First-principles data

| Crystal | System | Theory | Remark | σ^2D along the metal–oxygen chain axis (positive if tensile) [N/m] | 2D stress along the halogen-bridged axis (tensile positive) [N/m] |
|---|---|---|---|---|---|
| an NbOI2-type monolayer of NbOI2 | at +4% biaxial strain, relaxed from a polar start | PBEsol | not checked against measurements | 2.72 | 2.53 |